formula  symmetry  method  calculated electronic band gap [eV]
Li2MgBr4  Cmmm  HSE  5.8
ZnTiSc2O  P4/mmm  r²SCAN  0.0